Simulation summary

When a surface Ru atom (bonded to H, O and 9 Ru; 1.1 Å below the adsorbate-free surface's top heavy atom; one of 2 alike) beside reacted SiH3(NEt2) (split into C4H11NSi (on O and Ru) and 2 × H (on Ru)) on Ru(0001) with a quarter monolayer of atomic oxygen adsorbed at hcp hollows in a (2×2) arrangement (areal coverage of 0.99 per square nanometer) is calculated with r2SCAN on r2SCAN+rVV10 geometries (remark: other products may be lower), the Ru Bader charge (ground state) is 0.31 e and the Bader charge of Ru with the core hole (hole charge included) is -0.01 e.